amorphous Ta2O5 with 4.7 OH/nm², H2O adsorbed on a full inhibitor layer of trimethoxy(propyl)silane (bound by Si(nPr)(OMe)3 + H* → SiC5H13O2* + CH4O; 1.6 per nm²), 1.27 nm² periodic slab, gas held at 10 Pa
functional: transition-state theory on HSE06-D3(BJ)//r2SCAN+rVV10
remark: r2SCAN+rVV10 missed its lab check on layers' densities and losses; one patch of a glass that a learned potential made; the slab has a lower form
log10(θ) at adsorption-desorption equilibrium for the intact molecule, 250 °C, reactions ignored: -6.8